Simulation summary

Crystal & System & Functional & Remark & Log10 of the net rate per site in s⁻¹, ignoring competing reactions (150 °C) & Log10 of the net rate per site in s⁻¹, ignoring competing reactions (250 °C) & Log10 of the net rate per site in s⁻¹, ignoring competing reactions (350 °C) \\
\hline
amorphous HfO2 with 6.7 OH/nm² & reaction [I]* + HfCl4 → Cl* + [I]HfCl3 at a full inhibitor layer of iodoethane (bound by EtI → C2H5* + I*; 1.7 per nm²), 1.19 nm² cell, gas at 10 Pa & transition-state theory on r²SCAN+rVV10 & not checked against measurements; no saddle was found; one patch of a glass that a learned potential made; the adsorbed product is only the whole precursor, with a bridging ligand; the products lie above the transition state; with estimated vibrations & -16.6 & -9.8 & -5.6 \\